Computed values

Compound  Case  Theory  Remark  Solution energy (taking up monoclinic HfO2 and NH3 and giving off hexagonal La2O3 and H2O) [eV per Hf]  Change on doping in the vacuum-level step (face near the dopants minus far face) [eV]
free-standing (0001) film of 6 cation layers cut from hexagonal (P-3m1) La2O3  indexed on a 3.9 × 3.9 × 6.1 Å cell, 2×2 cell, bare, doped with 1 Hf for La and 1 N for O per 53 Å² cell, dopants in the outermost cation layer  r2SCAN on r2SCAN+rVV10 geometries  not checked against measurements; includes a lasting rearrangement of the host  2.986  -0.45